crystal	space group	system	theory	remark	result
NiIrSn4	P4/mmm	-	DFT (r2SCAN)	-	size of the Ir NMR quadrupolar coupling C_Q 93.2 MHz; highest Ir NQR frequency 46.6 MHz
N2O3Ti3	Cmcm	interstitial Ti (Ti(i))	r2SCAN with HSE06 band edges	further charges may be stable	classical hole capture barrier from the configuration coordinate diagram (initial charge +3) 0.63 eV
Sc10In3Sb3	P-62m	-	DFT (r2SCAN)	-	Curie point temperature 22 K; mean-field critical temperature 44 K; asymptotic Curie temperature 44 K
AsBeGeP	Cc	-	DFT (r2SCAN)	-	electron Fröhlich parameter α_e 0.107; binding energy of the electron polaron 4.6 meV; electron polaron mass 0.38 m₀; polaronic hole mass 0.31 m₀
Al2GeN4Zn	I-42m	-	DFT (r2SCAN)	-	ordinary index of refraction n_o (E ⊥ c) 2.209; n_c 2.206
MgPt6Sb	Fm-3m	-	DFT (r2SCAN)	-	Pt-site V_zz 20.5 ×10²¹ V/m²; η_Q(Pt) 0.54
TlCuRuCl6	P21	-	r2SCAN+rVV10 shifted to the HSE06 gap	-	α at 589 nm (direct transitions only) 14 per μm
MoO4Sn	I41md	-	DFT (r2SCAN)	-	root mean square atomic displacement (Sn, ∥ c, 298 K) 0.049 Å; √⟨u_⊥c²⟩ of Sn at 298 K 0.056 Å; root mean square atomic displacement (Mo, ∥ c, 298 K) 0.048 Å; √⟨u_⊥c²⟩ of Mo at 298 K 0.055 Å; root mean square atomic displacement (O, ∥ c, 298 K) 0.064 Å; √⟨u_⊥c²⟩ of O at 298 K 0.075 Å
CoRh3V2	Cmmm	-	r2SCAN + SOC	-	MAE per unit volume 0.22 MJ/m³; E_MAE 0.035 meV per magnetic atom
AlBa2BiS5	Cmc21	-	DFT (r2SCAN)	signs depend on the cell's orientation	SHG coefficient d31 0.62 pm/V
La2Co3	P-3m1	-	r2SCAN + SOC	-	orbital moment of La for c-axis magnetisation -0.011 Bohr magnetons; orbital magnetic moment of lanthanum with spins along the a axis -0.001 Bohr magnetons
tetradymite-type Sb2Te2Se	R-3m	-	HSE06 + SOC	-	thermoelectric power of the undoped crystal at 300 K with density-of-states scattering -19 uV/K
Ba2InSe5Y	Cmc21	-	HSE06 + SOC	-	intrinsic carrier concentration at 900 K 2.7e+14 cm^-3
Ba2InSbO6	Fm-3m	La on Ba's site, in the growth that favours it most	r2SCAN with HSE06 band edges	further charges may be stable	formation energy at the VBM for charge state +1 -2.49 eV; formation energy at the VBM for charge state 0 0.12 eV
BrF2Gd	R-3m	-	r2SCAN + SOC	-	MAE per unit volume -0.60 MJ/m³; E_MAE -0.27 meV per magnetic atom
AgO6P2	Cmcm	at 600 K	DFT (r2SCAN)	-	3rd-order/2nd-order force ratio in percent for thermal displacements with classical statistics 20; percent of heat-carrying phonon scattering due to four-phonon processes 37; percentage of κ_lat carried by phonon coherences 21
BSe3Tl3	P21/m	interstitial Se (Se(i))	hybrid DFT (HSE06)	-	(0/-2) CTL above the VBM 0.95 eV; (0/-2) CTL below the CBM 0.29 eV
B2CrMn	Amm2	-	r2SCAN + SOC	-	orbital magnetic moment of manganese with spins along the a axis 0.015 Bohr magnetons; orbital moment of Mn with magnetisation in the [0 1 −0.13] direction 0.012 Bohr magnetons
Cl6PbRbTm	P312	-	hybrid DFT (HSE06)	4f levels left out	computed SOC-corrected band gap 4.63 eV; computed min. direct gap (incl. SOC) 4.64 eV
Ag3F12Zn4	Im-3	-	DFT (r2SCAN)	-	spin wave stiffness D 62 meV Å²; exchange stiffness 0.10 pJ/m
HgRb2S4Ti	Fddd	-	r2SCAN+rVV10	-	size of the Hg NMR quadrupolar coupling C_Q 161 MHz; highest Hg NQR frequency 81.7 MHz
Bi4Se7Si	P-3m1	vacancy on the Se sublattice (VSe), site 2d at 1/3 2/3 0.66	hybrid DFT (HSE06)	By its imaginary polar vibration the perfect crystal would distort at 0 K, and these numbers are for the undistorted form	(+2/0) CTL above the VBM 0.55 eV; (+2/0) CTL below the CBM 0.26 eV
Au2MnZn2	C2/m	-	DFT (r2SCAN)	-	Au-site V_zz 7.07 ×10²¹ V/m²; η_Q(Au) 0.74
MoSe2Te6W3	P3m1	p-type conduction	HSE06 + SOC	-	max. power factor/τ (T = 300 K) 3.7 ×10¹⁰ W/(m K² s); max. power factor/τ (T = 600 K) 6.4 ×10¹⁰ W/(m K² s); max. power factor/τ (T = 900 K) 9.9 ×10¹⁰ W/(m K² s)
CdCeRbSe3	Cmcm	-	hybrid DFT (HSE06)	-	computed band gap 3.00 eV
CrGa2Te4	P-3m1	-	r2SCAN+rVV10	-	K/G 2.47
Ag3PO4	P-43n	on the r2SCAN structure	G0W0 and the Bethe-Salpeter equation, for the lowest exciton, which may be dark or indirect	estimated for the indirect exciton, with the direct one at 2.27 eV	computed optical gap 2.12 eV
CrMn2Si	Fm-3m	-	DFT (r2SCAN)	-	asymptotic Curie temperature -1620 K
FIr2La4	Fd-3m	Mössbauer hyperfine parameters of 193Ir	DFT (r2SCAN)	-	Ir quadrupole splitting 0.14 mm/s; Ir-site V_zz 0.93 ×10²¹ V/m²; η_Q(Ir) 0.00
Co3Ta2Zn2	R-3m	-	r2SCAN + SOC	-	orbital moment of Ta for c-axis magnetisation 0.019 Bohr magnetons; orbital magnetic moment of tantalum with spins along the a axis 0.008 Bohr magnetons
Rh5IrPd2	I4/mmm	193Ir Mössbauer spectrum	DFT (r2SCAN)	-	Ir quadrupole splitting -0.61 mm/s; Ir-site V_zz -3.98 ×10²¹ V/m²; η_Q(Ir) 0.00
Cl6CrMnTl	P312	-	r2SCAN + SOC	-	orbital moment of Mn for c-axis magnetisation 0.005 Bohr magnetons; orbital magnetic moment of manganese with spins along [1 −1 0] 0.004 Bohr magnetons; orbital magnetic moment of chromium with spins along [1 −1 0] -0.018 Bohr magnetons